{"formula": "Lu2S (lutetium sulfide)", "sg": "No. 164", "xc": "DFT (r2SCAN)", "remark": "the magnetic order is undecided", "largest atomic moment [μB]": 0.09, "magnetisation [T]": 0.11, "size of the spin polarisation at Fermi level [%]": 26, "lead of parallel spins over the best other order [meV per magnetic atom]": 2}
{"formula": "Li2TbTl", "sg": "Fm-3m", "xc": "DFT-PBEsol", "formation energy [eV/atom]": -0.28}
{"formula": "Sc2ZrO5", "sg": "Cmcm", "xc": "DFT (r2SCAN)", "volume [Å³/atom]": 13.5}
{"formula": "Li2NiCrO4 (lithium nickel chromium oxide)", "sg": "No. 10", "xc": "r2SCAN+U", "theoretical band gap [eV]": 0.00}
{"formula": "YMg3Pd2", "sg": "P6/mmm", "xc": "DFT-PBE", "volume [Å³/atom]": 20.3}
{"formula": "K2TiS3", "sg": "Cmcm", "xc": "r2SCAN+rVV10", "density [g/cm³]": 2.37, "energy above competing phases [meV/atom]": -36, "cohesive energy [eV/atom]": 4.27}
{"formula": "Fe4ZnB4 (iron zinc boride)", "sg": "No. 71", "xc": "DFT (r2SCAN)", "formation energy [eV/atom]": -0.20}
{"formula": "ErNb4C5 (erbium niobium carbide)", "sg": "No. 12", "xc": "DFT (r2SCAN)", "bulk modulus [GPa]": 268}